DFT results

r2SCAN+rVV10 predicts that NiLaP (space group P-6m2, no. 187) has a magnetic moment of 0.0 μB/atom.